First-principles data

Q: What does rev-vdW-DF2 give for W(CO) on W(110)?
A: The shortest bond between an W atom of the adsorbate and an W atom of the surface is 2.48 Å, the d_min(C–W), adsorbate C to surface W is 1.99 Å, the d_W–C of the adsorbed species is 2.19 Å, the d_W–O of the adsorbed species is 2.35 Å and the d_C–O of the adsorbed species is 1.22 Å.